DFT results

compound, symmetry, theory, surface energy σ [J/m^2]
FeSbO3(001) surface, Pnma, r2SCAN+U, 0.20